- AgMoO2(AsO4) in Pna2_1, No. 33: r²SCAN with independent particles and HSE06's gap electronic contribution to the relative permittivity at the independent-particle level 4.33, Abbe number V_d 16.1, polarization anisotropy of the absorption onset 0.07 eV, linear absorption coefficient at a wavelength of 589 nm 0.00 per μm